Simulation summary

Compound  Space group  Method  Remark  E<sub>form</sub> [eV/atom]
InZn<sub>2</sub>Ca  Fm-3m  rSCAN  -  -0.24
ScY<sub>2</sub>MgN  P4/mmm  HSE06  doubtful: it includes the strain energy of another functional's geometry  -0.84
PdCs<sub>2</sub>S<sub>2</sub>  Immm  RPA@r2SCAN  -  -1.13
ZnMg<sub>3</sub>S<sub>4</sub>  P-43m  PBEsol  -  -1.26
BiSnIn  F-43m  PBEsol+D3(BJ)  -  0.11
Pt<sub>2</sub>NbAl  P4/mmm  PBEsol  -  -0.84
Ru<sub>6</sub>VW  P-6m2  PET-MAD-S 1.6 (machine-learned potential)  -  -0.13
Cd<sub>3</sub>ZnSSe<sub>2</sub>Te  P1  r2SCAN  -  -0.73
In<sub>3</sub>AlCd<sub>2</sub>Y<sub>6</sub>  I4mm  LDA  doubtful: it includes the strain energy of another functional's geometry  -0.49
Sn<sub>4</sub>AuPd  P4/mmm  SCAN  -  -0.27
V<sub>2</sub>HfC<sub>2</sub>  Immm  LDA  -  -0.71
HfZrS<sub>3</sub>Se  P3m1  HSE06  doubtful: it includes the strain energy of another functional's geometry  -1.69
W<sub>4</sub>TaMo  Cmmm  PET-OMAD-S (machine-learned potential)  -  -0.04
CdZn<sub>2</sub>W<sub>3</sub>Ge<sub>6</sub>  Fmmm  AM05  doubtful: it includes the strain energy of another functional's geometry  0.40
Y2ZnAl  Amm2  r2SCAN+SOC  -  -0.42
MoGeAs  P3<sub>2</sub>12  r2SCAN  -  0.14
MnSTe  F-43m  TM  doubtful: the cell isn't fully relaxed  -0.55
Sb<sub>2</sub>Ti<sub>4</sub>O<sub>11</sub>  C2/m  SevenNet-0+D3(BJ) (machine-learned potential)  -  -2.59
CuIrSr<sub>2</sub>N<sub>2</sub>  Pmmm  PBEsol  -  -0.55
MgHgZn2Se4  R3m  r2SCAN  -  -0.82
BiSb<sub>3</sub>Te<sub>6</sub>  Cm  HSE06+D3(BJ)  -  -0.15
In2GaAlSb3As  P1  LDA  doubtful: it includes the strain energy of another functional's geometry  -0.15
Mg2LaBiO6  R-3  r2SCAN+rVV10  -  -2.41
Hg5Se4Te  R3m  LDA  -  -0.18
Ca<sub>6</sub>Se<sub>3</sub>TeS<sub>2</sub>  C2/m  LDA  doubtful: it includes the strain energy of another functional's geometry  -2.07
Zn4SeS3F4  P1  r2SCAN  -  -1.47
SnGe<sub>5</sub>Se<sub>5</sub>Te  P3m1  HSE06  doubtful: it includes the strain energy of another functional's geometry  -0.18
SnSrSO<sub>6</sub>  P312  r2SCAN+rVV10  -  -1.83
MgP4  P21/c  PBEsol+D3  -  -0.33
AlP<sub>3</sub>  R-3m  r2SCAN  -  -0.24
W<sub>2</sub>Nb<sub>3</sub>  I4/mmm  PET-OMat-S (machine-learned potential)  -  -0.01
Hf<sub>2</sub>Ge<sub>2</sub>SeS  P4mm  PBEsol  -  -1.09